{"compound": "(010) PtNiSi₂ surface", "space_group": "No. 26", "system": "17.6 Å thick film", "method": "PBEsol", "remark": "doubtful: it includes the strain energy of another functional's geometry", "surface energy σ [J/m^2]": 2.4}
{"compound": "(110) chalcopyrite MgSiN₂ surface", "system": "4.9 Å thick film", "method": "PET-MAD-S 1.6 (machine-learned potential)", "surface energy σ [J/m^2]": 2.2}
{"compound": "(010) Ag₂CuAl₂ surface", "space_group": "No. 71", "system": "5.9 Å thick film", "method": "PBE", "surface energy σ [J/m^2]": 1.1}
{"compound": "(001) rocksalt SnTe surface", "space_group": "No. 225", "system": "9.4 Å thick film", "method": "r²SCAN", "surface energy σ [J/m^2]": 0.2}